DFT results

PBEsol ΔSCF on r2SCAN+rVV10 geometries gives a Si atom (in Cl4Si2; bonded to 3 Cl and Si) of reacted Si2Cl6 (split into Cl4Si2 (on O) and 2 × Cl (on Hf)) on hydroxylated monoclinic HfO2(-111), with 2.3 terminal OH, 2.3 bridging OH and 2.3 H2O per nm² (coverage 0.76 per nm²) (remark: its lab check passed, but had no case like this; other products may be lower) a core-level Si 2p3/2 binding energy (from the vacuum level of the adsorbate-free surface, calibrated to one measured line) of 107.26 eV.
TASK gives a missing Si atom near the interface of pseudomorphic Si on Si0.75Ge0.25(001) (2.0 Å deep on the Si side of interface 1, 4 Si bonds at the site) (remark: one site in one model; shallow levels aren't counted; a nearby site is lower; a lower state of another sort isn't counted) a stable charge with the Fermi level at the VBM of Si0.75Ge0.25 of 0.00 e and a stable charge with the Fermi level at the CBM of Si0.75Ge0.25 of -2 e.
RPBE ΔSCF on r2SCAN+rVV10 geometries gives a Ti atom (bonded to 4 I, and to O and 2 Ir of the surface) of intact adsorbed TiI4 on Ir(111), with a quarter layer of O in fcc hollows (2×2) (coverage 0.98 per nm²) (remark: not checked against measurements; at best metastable, as a reacted form is lower; a bond of the surface opens; less sure for a transition metal in a compound) a core-level Ti 2p3/2 binding-energy shift (relative to Ti bonded to 4 I in gaseous titanium tetraiodide, after adding the adsorbate-free surface's work function) of -2.60 eV.
DFT-r2SCAN predicts that zirconium at the Σ9 (114)[1-10] symmetric tilt grain boundary in fcc copper (solute replacing Cu at the GB plane, 1.08 nm² of boundary per solute atom) (remark: this method missed its lab check) has a segregation energy from a substitutional site in bulk Cu (negative if bound) of -0.04 eV.
rev-vdW-DF2 gives Al(C2H5)2Cl* → Al(C2H5)2* + Cl* on the Al-terminated NiAl(100) surface (remark: this method missed its lab check) an activation barrier from the adsorbed reactant of 0.14 eV and an energy of the transition state relative to the gas-phase reactant of -1.95 eV.
RPBE on rescaled r2SCAN geometries gives the V_Mo–C complex in molybdenum mononitride [Pnma, #62] (C with 1 N in its coordination shell, host N pushed out of the lattice sites) (remark: not checked against measurements) a binding energy of interstitial C to the vacancy (positive if they attract, without zero-point energy) of 0.60 eV and a binding energy of interstitial C to the vacancy (positive if they attract, with zero-point energy from r2SCAN) of 0.58 eV.
HSE06 (relaxed in HSE06) + transition-state theory with r2SCAN prefactors gives H_i in a-In-Ga-Zn-O (In:Ga:Zn = 1:3:2) (simulation cell of 168 atoms, sample ID 8) (remark: a learned potential made the glass; the activation energy is too high, to judge by measurements) a log10 of the diffusivity's Arrhenius prefactor in cm²/s (charge +1, 100 to 400 °C) of -1.4.
r2SCAN+rVV10 gives dicobalt hexacarbonyl tert-butylacetylene adsorbed on Ge(100)-(2×1), with one Cl on each dimer atom (coverage 0.78 per nm², intact) a net Bader charge on the adsorbate of 0.01 e and a vacuum level shift on adsorption of 0.20 eV.
DFT-PBEsol predicts that La,H-codoped polar orthorhombic Hf0.5Zr0.5O2 (Pca2₁) with La on 6.25% of cation sites and H on 3.12% of anion sites (cell and ions relaxed to zero stress, single Hf15Zr15La2O62H2 SQS cell, single-domain state, 1 along the long axis, 3 along P measured from the fluorite phase) (remark: not checked against measurements) has a piezoelectric constant e33 of -1.47 C/m², a piezoelectric constant e31 of -1.53 C/m², a piezoelectric constant e32 of -1.52 C/m², a piezoelectric constant e15 of -0.24 C/m² and a piezoelectric constant e24 of 0.64 C/m².
DFT-r2SCAN gives a C substitutional on S next to a C substitutional on S (C_S–C_S) in tungstenite (tungsten disulfide) [P6_3/mmc, #194] (2H polytype, at the measured lattice, charge -2, D3h symmetry, atom: the other of the defect's two C, with 1 C and 3 W as neighbours) a single-atom (Einstein) wavenumber (stiffest axis, with all other atoms held) of 718 cm-1, a single-atom (Einstein) wavenumber (middle axis, with all other atoms held) of 713 cm-1 and a single-atom (Einstein) wavenumber (softest axis, with all other atoms held) of 569 cm-1.
r2SCAN on HSE06 geometries predicts that a Zn substitutional on Si (Zn_Si) in zinc-blende silicon carbide (3C polytype, charge -1, spin 1/2, about C3v symmetry, nucleus: Zn with 4 C at 2.01 to 2.19 Å, part of the defect, 2.19 Å from the atom with the most spin) has a quadrupole coupling eQVzz/h of ⁶⁷Zn of 48.3 MHz and a net spin on the atom (in its Voronoi cell) of 0.076 electrons.
PBE0-D3(BJ)//ωB97X-D3(BJ) gives the ligand-exchange reaction (cod)Pt(CH3)2 + Zn(C2H5)2 → (cod)Pt(C2H5)(CH3) + Zn(C2H5)(CH3) in the gas phase (cod: 1,5-cyclooctadiene) (remark: not checked against measurements) a reaction enthalpy at 298 K of -10.7 kJ/mol.
r2SCAN+rVV10//rev-vdW-DF2 gives NiCp adsorbed on Al-terminated Ni2Al3(10-11) (remark: the same calculation in rev-vdW-DF2 missed its lab check) a formation energy (against Ni(s), CH4(g) and H2(g)) of 4.11 eV.
r2SCAN+rVV10 gives a short-circuited Ni(111)/Hf0.5Zr0.5O2(001)/Ni(111) capacitor with a polar Pca2_1 film (8 cation planes thick, ordered alloy, fcc Ni strained to fit the film, abrupt single-domain model, polarization relative to cubic fluorite, at the interface P points away from) (remark: not checked against measurements) a distance from the film's outermost cations to the electrode's first plane of 2.74 Å, a buckling of the electrode's first plane of 0.26 Å, a Bader charge of the nearer half of the electrode of 2.36 e/nm², a mean magnetic moment in the electrode's first plane of 0.80 μB, a mean Bader charge of the film's outermost O of -1.22 e and a greatest height of the film's O beyond its outermost cations of 1.57 Å.
ωB97M-V/SMD//B3LYP-D4 predicts that the first intermediate of F⁻ attack on the Ge-Si bond of the SiGe cluster model GeH2(SiH3)-SiH3 in aqueous solution (6 further explicit waters, etchant at 1 mol/L, direct path with no adduct; at this point: with the bond broken and a new group on the center) has a Ge-Si Wiberg bond order (bond to the leaving group) of 0.07, an intrinsic atomic orbital charge on the central Ge of 0.64 e, an intrinsic atomic orbital charge on the leaving Si of -0.23 e and a Ge-F Wiberg bond order (new bond) of 0.50.
DFT-r2SCAN gives interstitial H next to a Sc substitutional on Hf (H_i–Sc_Hf) in ordered Hf0.5Zr0.5O2 [Pc, #7] (ferroelectric orthorhombic phase with alternating (001) planes of Hf and Zr, q = -2) a Bader charge of O (one atom 1.7 Å from the defect's centre) of -1.34 e, a Bader charge of O (one atom 1.9 Å from the defect's centre) of -1.31 e, a Bader charge of O (one atom 2.2 Å from the defect's centre) of -1.33 e, a Bader charge of O (one atom 2.6 Å from the defect's centre) of -1.31 e, a Bader charge of Hf (one atom 2.6 Å from the defect's centre) of 2.59 e and a Bader charge of Zr (one atom 2.6 Å from the defect's centre) of 2.58 e.
DFT-HSE06 predicts that Mn on Pb's site in tetragonal PbTiO3 [P4mm] has a distance from the Mn atom to its nearest neighbour, O (charge +1) of 1.86 Å, a displacement of the Mn atom from the lattice site (charge +1) of 1.19 Å, a distance from the Mn atom to its nearest neighbour, O (charge 0) of 2.14 Å, a displacement of the Mn atom from the lattice site (charge 0) of 0.54 Å, a distance from the Mn atom to its nearest neighbour, O (charge -1) of 2.11 Å and a displacement of the Mn atom from the lattice site (charge -1) of 0.60 Å.
rev-vdW-DF2 gives the reaction Rh(CH2CHCHCH2)(Cp)* → Rh(Cp)* + CH2CHCHCH2* on Rh(111) precovered with 1.9 (Cp) per nm² (1.57 nm² of surface per periodic cell) (remark: the barrier may be too high, as the path starts above the reactants' lowest state; DFT didn't follow the whole path) a Rh-C distance in the transition state (breaking bond) of 2.09 Å, a magnitude of the transition state's imaginary frequency (rigid slab) of 68 cm-1, a net Bader charge on the adsorbate in the transition state of -0.19 e and a zero-point correction to the forward barrier of -0.08 eV.
DD-PBE0 on HSE06 geometries gives Sb at a substitutional site (Sb_C) in cubic diamond (carbon) (charge 0, spin 1/2, about C3v symmetry, nucleus: C with 4 C at 1.53 to 1.57 Å, 2.97 Å from the atom with the most spin, mean of 3 alike) (remark: the cell is far too small for this state) an isotropic ¹³C hyperfine coupling a of 39.1 MHz, an axial ¹³C hyperfine coupling b (A∥ = a + 2b) of 0.88 MHz and a net spin on the atom (in its Voronoi cell) of 0.013 electrons.
DFT-PBEsol predicts that interstitial Na (Na_i) in wurtzite beryllium oxide (minimum-energy geometry along the jump path) (remark: not checked against measurements) has a lowest principal value of the elastic dipole (positive if it expands the crystal) (charge +1, Fermi level at the valence band top) of 14.5 eV, a middle principal value of the elastic dipole (positive if it expands the crystal) (charge +1, Fermi level at the valence band top) of 15.0 eV and a highest principal value of the elastic dipole (positive if it expands the crystal) (charge +1, Fermi level at the valence band top) of 29.3 eV.
HSE06 on r2SCAN+rVV10 geometries predicts that Zr-doped wurtzite Zn0.67Mg0.33O with Zr on 2.08% of cation sites and charge-compensating vacancies on 2.08% of cation sites (fully relaxed, single Zn30Mg16ZrO48 SQS) (remark: this method missed its lab check) has a calculated band gap (counting any defect levels) of 3.13 eV.
r2SCAN on HSE06 geometries gives a Si substitutional on Al next to a Ga substitutional on Al (Si_Al–Ga_Al) in theta-alumina (charge 0, spin 1/2, on the Al site with 4 O at a mean 1.77 Å and the Al site with 4 O at a mean 1.77 Å, about C1 symmetry, nucleus: O with 1 Ga at 1.90 Å and 3 Al at 1.91 to 1.94 Å, 3.37 Å from the atom with the most spin) (remark: this charge is never the stable one; in a test radical the isotropic part was over 25% off the all-electron value) an isotropic ¹⁷O hyperfine coupling a of -83.5 MHz and an axial ¹⁷O hyperfine coupling b (A∥ = a + 2b) of -8.57 MHz.
TASK on r2SCAN geometries gives bulk GaSb (F-43m) in which 1.56% of the gallium sites are occupied by cadmium (impurity density 2.7×10²⁰ cm⁻³) (periodically arranged neutral impurities, cell dimensions from r2SCAN+rVV10 for the undoped crystal, no spin-orbit interaction) (remark: not checked against measurements) a dopant scattering potential for holes (rms matrix element times cell volume, between states 0.45 Å⁻¹ apart and 0.22 eV from the band edge) of 70 eV Å³.
r2SCAN+rVV10 predicts that initially clean Al(100) after adsorption of 9.4 I atoms per nm² (simulation cell with a 1.27 nm² cross-section parallel to the surface) (remark: a rebuilt layer, which a real surface needn't reach; from a provisional projection) has a mean I-Al ICOHP (added I bonded to 2 Al) of -3.62 eV and a mean I-Al bond order ICOBI (added I bonded to 2 Al) of 0.60.